Computed values

Q: What does r2SCAN meta-GGA give for monoclinic MgZrAu$_6$ (C2/m, no. 12)?
A: The zz component of the Mg electric-field-gradient tensor in its principal axis system is 0.44 ×10²¹ V/m², the EFG asymmetry parameter η at the Mg site is 0.12, the magnitude of the Mg quadrupole coupling constant is 2.11 MHz, the highest Mg NQR frequency is 0.630 MHz, the zz component of the Zr electric-field-gradient tensor in its principal axis system is 2.54 ×10²¹ V/m² and the EFG asymmetry parameter η at the Zr site is 0.97.

Q: What does r2SCAN meta-GGA give for orthorhombic Ni$_2$AlSi$_3$ (C222$_1$, no. 20)?
A: The zz component of the Al electric-field-gradient tensor in its principal axis system is -0.72 ×10²¹ V/m², the EFG asymmetry parameter η at the Al site is 0.09, the magnitude of the Al quadrupole coupling constant is 2.56 MHz and the highest Al NQR frequency is 0.767 MHz.